Simulation summary

| Compound | Symmetry | Case | Method | Remark | me* [m_0] |
|---|---|---|---|---|---|
| carbon monoxide (CO) | #62 | - | rev-vdW-DF2 | - | 1.51 |
| C8H4N2S2 | #14 | at p = 4.5 GPa | HSE06+D3 | - | 3.93 |
| MoSSe3W | #6 | +1.6% [010] uniaxial strain, lateral dimensions fixed | GFN1-xTB (tight binding) | doubtful: it relaxed to a cell whose proportions differ from the given one's by over 8% | 0.94 |
| CdGaInO4 | #160 | - | DFT-LDA | - | 0.15 |